Within HSE03, a neutral vacancy on the cobalt sublattice in tetragonal Sr₂CoOsO₆ (40 atoms/cell) is found to have a net spin magnetization integrated over the cell of 17 Bohr magnetons and a maximum local spin moment of 3.140 Bohr magnetons.
A neutral Ta vacancy in Ba2FeTaO6 [Fm-3m] (40-atom cell) was studied in r2SCAN+rVV10 (remark: not the ground state), where its net spin magnetization integrated over the cell equals 15 Bohr magnetons and its maximum local spin moment equals 3.795 Bohr magnetons.
Within TM, strontium replacing rubidium in cubic RbK₂IrH₆ [Fm3̄m] (1 in every 4 substituted) (remark: doubtful) is found to have a net spin magnetization integrated over the cell of 0.407 Bohr magnetons and a maximum local spin moment of 0.044 Bohr magnetons.
Within rev-vdW-DF2, a neutral vacancy on the zinc sublattice (site 3 of 5) in monoclinic MgZn₅S₂Se₄ [Cm] (24 atoms/cell) (remark: doubtful: the moment doesn't fit the electron count, so bands are partly filled on this k-mesh) is found to have a net spin magnetization integrated over the cell of 0.979 Bohr magnetons and a maximum local spin moment of 0.147 Bohr magnetons.
A neutral vacancy on the gold sublattice in orthorhombic Li₇AuN₂ [Cmmm] (40 atoms/cell) was studied in optB86b-vdW (remark: doubtful: the moment doesn't fit the electron count, so bands are partly filled on this k-mesh), where its net spin magnetization integrated over the cell equals 0.669 Bohr magnetons and its maximum local spin moment equals 0.018 Bohr magnetons.
Chlorine replacing oxygen (site 1 of 3) in high-pressure delta-V₂O₅ (x_Cl = 10%) was studied in PBEsol, where its net spin magnetization integrated over the cell equals 1 Bohr magnetons and its maximum local spin moment equals 0.361 Bohr magnetons.
Iridium replacing platinum in orthorhombic Ti₂Pt₂InBi [Fdd2] (1 in every 8 substituted) was studied in r2SCAN0 (remark: doubtful), where its net spin magnetization integrated over the cell equals 0.250 Bohr magnetons and its maximum local spin moment equals 0.059 Bohr magnetons.
A neutral Cd-on-As antisite (8-fold site) in CsMg2Cd2As3 [Pmmm] (32-atom cell) was studied in PBEsol (remark: doubtful), where its net spin magnetization integrated over the cell equals 0.407 Bohr magnetons and its maximum local spin moment equals 0.033 Bohr magnetons.